Q: What does r²SCAN give for monoclinic Rh6Cu2KO12 (C2/m, no. 12) (remark: the magnetic order is undecided)?
A: The magnetic moment is 0.14 μB per atom.

Q: What does r2SCAN+rVV10 give for trigonal Pd2NiTe3Se3 (P31m, no. 157)?
A: The magnetic moment is 0.00 μB per atom.

Q: What does revTPSS give for trigonal GaCr3W2 (P-3m1, no. 164)?
A: The magnetic moment is 0.48 μB per atom.

Q: What does GGA-PBEsol give for hexagonal Tc3C (P-6m2, no. 187)?
A: The magnetic moment is 0.00 μB per atom.

Task: estimate the r2SCAN+rVV10 result for monoclinic ZnLi2SiTe2Se2 (Pc, no. 7).
Answer: magnetic moment 0.00 μB per atom

Task: estimate the HSE result for hexagonal Be2Sr2O3Te (P-6, no. 174).
Answer: magnetic moment 0.00 μB per atom

Task: estimate the r2SCAN+rVV10 result for K2MgTe2 (Ibam).
Answer: magnetic moment 0.00 μB per atom

Task: estimate the r²SCAN result for monoclinic W7RuZr24N48 (Cm, no. 8) (remark: the magnetic order is undecided).
Answer: magnetic moment 0.03 μB per atom

Q: What does r²SCAN give for hexagonal TcReC (P63mc, no. 186)?
A: The magnetic moment is 0.00 μB per atom.

Q: What does r²SCAN give for orthorhombic Pd24Dy4LiNa3O32 (Imm2, no. 44) (remark: 4f moments left out)?
A: The magnetic moment is 0.00 μB per atom.

Q: What does r²SCAN give for tetragonal Mo2Ge3Si (P4mm, no. 99)?
A: The magnetic moment is 0.00 μB per atom.

Task: estimate the r²SCAN result for FePt2 (Immm).
Answer: magnetic moment 1.30 μB per atom

Q: What does r²SCAN give for orthorhombic HfSc5Se8 (Immm, no. 71)?
A: The magnetic moment is 0.00 μB per atom.

Q: What does r²SCAN give for Li7Sr4CuSi4O16 (P2)?
A: The magnetic moment is 0.00 μB per atom.

Task: estimate the r²SCAN result for WC-type HfS (P-6m2).
Answer: magnetic moment 0.00 μB per atom

Task: estimate the r²SCAN result for triclinic Mg7Ge9O24 (P1, no. 1).
Answer: magnetic moment 0.00 μB per atom

Q: What does r²SCAN give for Ta3W13SnBi (I4mm)?
A: The magnetic moment is 0.00 μB per atom.

Task: estimate the r2SCAN+rVV10 result for In6As2Se5S (P1).
Answer: magnetic moment 0.00 μB per atom

Q: What does r2SCANh give for orthorhombic HgAg48S23 (Amm2, no. 38)?
A: The magnetic moment is 0.00 μB per atom.

Q: What does r2SCAN+rVV10 give for orthorhombic ZnMgBaSe3 (Cmcm, no. 63)?
A: The magnetic moment is 0.00 μB per atom.

Task: estimate the HSE result for MgZrO3 (R3c).
Answer: magnetic moment 0.00 μB per atom

Task: estimate the r²SCAN result for orthorhombic MgSc4S8H2 (Imm2, no. 44).
Answer: magnetic moment 0.00 μB per atom

Q: What does r²SCAN give for tetragonal WNb5Sb2 (P42/nnm, no. 134)?
A: The magnetic moment is 0.00 μB per atom.

Task: estimate the r²SCAN result for monoclinic CoFe3As8 (P2/m, no. 10).
Answer: magnetic moment 0.05 μB per atom

Q: What does r2SCAN+rVV10 give for hexagonal PdBaSi (P-6m2, no. 187)?
A: The magnetic moment is 0.12 μB per atom.

Q: What does r²SCAN give for trigonal Sc4Bi2N3 (P-3m1, no. 164)?
A: The magnetic moment is 0.00 μB per atom.

Task: estimate the r²SCAN result for orthorhombic RhPd2Te3 (Pnma, no. 62).
Answer: magnetic moment 0.00 μB per atom

Task: estimate the r²SCAN result for monoclinic Ga2Fe3Mn (C2/c, no. 15).
Answer: magnetic moment 1.66 μB per atom

Q: What does r2SCAN+rVV10 give for KZr5N5 (P4/nmm)?
A: The magnetic moment is 0.00 μB per atom.

Q: What does HSE give for monoclinic Sc2GdRb3O6 (C2/m, no. 12) (remark: the magnetic order is undecided)?
A: The magnetic moment is 0.58 μB per atom.

Task: estimate the r²SCAN result for monoclinic Al4Mg2B2O11 (C2/c, no. 15).
Answer: magnetic moment 0.00 μB per atom

Q: What does r²SCAN give for orthorhombic Mn2YbAsN (Cmcm, no. 63)?
A: The magnetic moment is 0.00 μB per atom.